Calculated properties

| formula | system | functional | remark | quadrupolar coupling constant of ⁹¹Zr [MHz] | η_EFG |
|---|---|---|---|---|---|
| monoclinic ZrO2 | hydrogen-aluminum pair (H(i)–Al(Zr)), charge -1, spin 1/2, about C1 symmetry, nucleus: Zr with 7 O at 2.08 to 2.25 Å, 3.31 Å from the atom with the most spin | HSE06 | not checked against measurements; this charge is never the stable one | -17.3 | 0.17 |